* PtNiFe₇Ta₃ in P3m1: r²SCAN bulk modulus 182 GPa
* FeSi-type TcSi: r²SCAN bulk modulus 242 GPa